Crystal; Space group; Method; net spin moment [μ_B/atom]
Rb₂Si₂O₅; R-3; DFT-r2SCAN; 0.00